We ran r2SCAN on the (2 1 1) Mg8PtCd7Sn16P32 surface (#81) (remark: may be polar) and found that its surface energy γ is 0.8 J m⁻².

When Ca2MgIrO6 (P21/c) is calculated with r2SCAN, the net magnetization is 0.0 μB/atom.

When Cs3BiS3 (#198) is calculated with r2SCAN+rVV10, the mass per unit volume is 4.38 g cm⁻³, the signed distance to the hull of all other phases (positive above) is -79 meV atom⁻¹ and the crystal binding energy relative to isolated atoms is 3.18 eV/atom.

We ran the study of adsorption in HSE06 (starting from r2SCAN+rVV10's structures) on the (1 0 0) defect chalcopyrite CoGa2S4 surface (slab: large) and found that its ΔE_ads(CO) at the HSE06 level is -0.77 eV.

When CoRhGa2 (#225) is calculated with r2SCAN, the volume is 13 Å3/atom.

When SrZnSe2 (#62) is calculated with r2SCAN, the net magnetization is 0.0 μB/atom.

We ran PBEsol on VW (#221) and found that its shear modulus is 77 GPa and its modulus of elasticity is 210 GPa.

We ran r2SCAN on a H_i center in Hf5Zr6N15 (#12) and found that its binding energy E_b of one inserted H atom is 2.02 eV, its effective volume of one added hydrogen atom is 1.8 Å³ and its total magnetic moment of the cell with one extra H atom relative to the pristine cell is 0.00 Bohr magnetons.

We ran r2SCAN+rVV10 on Zr2NbTe3 (#189) and found that its E_form is -0.8 eV/atom.

When LiCaAs (#186) is calculated with HSE06, the computed energy gap is 1.6 eV.

We ran r2SCAN on the (21-30) Ta3IrAl2 surface (#191) and found that its surface energy γ is 2.4 J m⁻².

We ran RPBE on Pb2Sc5Zr2N6 (#194) (compare: mixture) and found that its GGA-RPBE atomic volume is 15.07 Å3/atom and its energy of formation E_f at the RPBE level is -1.343 eV/atom.